At the DFT (PBEsol) level, Zn5Te2SSe2 in P1 (P1 order with 61% unlike pairs) shows an E$_{rel}$ (reference: P1 ordering, 67% unlike pairs) of 0.074 meV atom⁻¹.
According to MACE-MPA-0 (machine-learned potential), Zr3S2Te2Se2 in P1 (P1 order with 40% unlike pairs) (remark: doubtful: it includes the strain energy of another functional's geometry) has an E$_{rel}$ (reference: P1 ordering, 67% unlike pairs) of -3.030 meV atom⁻¹.
At the AM05 level, CuAgAl$_{2}$S$_{2}$Te$_{2}$ in P1, No. 1 (ordered P1 structure with 58% unlike-atom pairs) (remark: doubtful: it includes the strain energy of another functional's geometry) shows an E$_{rel}$ (reference: P1 ordering, 67% unlike pairs) of 17.93 meV atom⁻¹.